DFT results

| Formula | Symmetry | Case | Theory | Remark | Result |
|---|---|---|---|---|---|
| Sn4GeS4Se6 | P3m1 | +2.4% uniaxial strain along [0001] | r2SCAN+D3(BJ) | - | E_strain 0.923 meV/atom; uniaxial stress (+ tensile, − compressive) 0.566 GPa |
| LaLuO3 | Pnma | -1.2% biaxial strain in the (100) plane | r²SCAN | - | longest O–X distance (X = first-shell neighbor) 2.522 angstrom; strain perpendicular to the (100) plane 1.064 % |
| monoclinic SnRhTe | #14 | - | LDA | doubtful: it includes the strain energy of another functional's geometry | ΔE_f -0.52 eV per atom |
| tetragonal CdCoRuV | #99 | - | PET-OMat-S (machine-learned potential) | - | ΔE_f -0.01 eV per atom |
| tetragonal CdZnK₆H₁₀ | #121 | -2% isotropic strain within the (001) plane | r²SCAN | - | strain perpendicular to the (001) plane 1.373 % |
| orthorhombic PtPdLaGe₂ | #22 | I-4m2 configuration | PBEsol+DMFT | - | maximum long-time d-shell magnetic moment in the paramagnetic phase 0.007 μB; largest instantaneous d-electron local moment 0.740 μB; QP mass enhancement 1.007 |
| triclinic Zn₄Hg₄SeSTe₆ | #1 | +1.2% isotropic strain within the (001) plane | HSE06 | - | calculated band gap E_g 0.59 eV |
| Sr2TiSnO6 | Fm-3m | - | PBEsol | doubtful | m_e* 3.03 m_0 |
| triclinic C₈H₈N₁₈O₈ | #2 | +2% isotropic strain within the (001) plane | r2SCAN+D3(BJ) | - | calculated E_g (direct) 1.902 eV |
| hexagonal Pd₃Au₂Y₃ | #189 | - | SG4 | - | mean density of states in a window of roughly ±0.2 eV centred on E_F 0.425 states/eV per atom |
| tetragonal AuFe₂WN | #123 | using the CrFe₂AuN cell parameters | mBEEF | - | mean density of states in a window of roughly ±0.2 eV centred on E_F 0.605 states/eV per atom; spin polarization P close to the Fermi level -53.05 %; largest local spin magnetic moment μ_spin 2.633 μB |
| monoclinic BiHfCa₂O₆ | #14 | - | SevenNet-l3i5 (machine-learned potential) | - | ΔE_f -2.59 eV per atom |